{"compound": "adsorbed Zr(C2H5)Br3 on the Al-terminated ZrAl3(110) slab in the D0₂₃ structure", "method": "rev-vdW-DF2", "Zr-H bond length within the adsorbate [Å]": 2.17, "C-C bond length within the adsorbate [Å]": 1.54}